r2SCAN+rVV10 with HSE06 band edges predicts that Fd-3m Ca2Ta2O7(110) on I-42d CuGaS2(110) has a valence band offset (Ca2Ta2O7 relative to CuGaS2) of -1.16 eV and a conduction band offset (Ca2Ta2O7 relative to CuGaS2) of 0.366 eV.
r2SCAN+rVV10 with HSE06 band edges predicts that Pnma MoO3(100) on F-43m InP(100) has a valence band offset (MoO3 relative to InP) of -0.980 eV and a conduction band offset (MoO3 relative to InP) of 0.841 eV.
r2SCAN+rVV10 predicts that trigonal La2O3(01-11)/orthorhombic LaOS(110) has a work of separation (WoS) of 0.992 J m-2, a minimum distance across the interface d_min of 2.26 angstrom and an interface dipole of 0.0309 eV.
DFT (r2SCAN) predicts that the C49-TiSi2/Si(001) interface has an interfacial energy of 1.61 J m-2.
r2SCAN+rVV10 with HSE06 band edges predicts that tetragonal Ba2ZnN2(001) covered by cubic ZnSe(110) has a valence band offset (ZnSe relative to Ba2ZnN2) of -2.35 eV and a conduction band offset (ZnSe relative to Ba2ZnN2) of -1.19 eV.
r2SCAN+rVV10 gives hexagonal Ru(0001)/TiSi2(111) [Fddd] a work of separation (WoS) of 4.23 J m-2, a minimum distance across the interface d_min of 2.24 angstrom and a contact potential of 0.532 eV.
r2SCAN+rVV10 gives hexagonal Hf5Si3(10-11)/TiSi2(111) [Fddd] a work of separation (WoS) of 3.26 J m-2, a minimum distance across the interface d_min of 2.36 angstrom and a contact potential of -0.928 eV.
r2SCAN+rVV10 gives the Nb(110)/baddeleyite-structured HfO2(001) interface (remark: this method failed a lab check: a work of adhesion's change between two substrates) an interfacial cleavage energy of 2.32 J m-2, a min(W_sep, 2γ_metal) of 2.32 J m-2 and a contact angle of 93.7 degrees.
r2SCAN+rVV10 with HSE06 band edges predicts that cubic Cu(110)/orthorhombic PtO2(010) (remark: this method failed a lab check: a barrier's change between two metals on one substrate) has a φBn of 1.08 eV and a φBp of 1.03 eV.
DFT (r2SCAN) gives Fe6Ga6Zr(010) (Immm) a surface energy γ of 1.74 J m-2.
HSE06 with r2SCAN's spin-orbit shift predicts that GeS on HfS2 has a computed bandgap of HfS2 of 2.01 eV and a computed bandgap of GeS of 2.38 eV.
r2SCAN+rVV10 gives orthorhombic SrBi2Ta2O9(100)/tetragonal SrS2(112) a work of separation (WoS) of 1.26 J m-2, a minimum distance across the interface d_min of 2.37 angstrom and an interface dipole of 1.41 eV.